Compound & Space group & Theory & Enthalpy of formation [eV atom⁻¹] \\
\hline
intermetallic Co$_2$Ni$_4$Cu$_3$Pt & C2, no. 5 & r²SCAN & 0.02 \\
ErSnGe & Cmcm & r²SCAN & -0.64 \\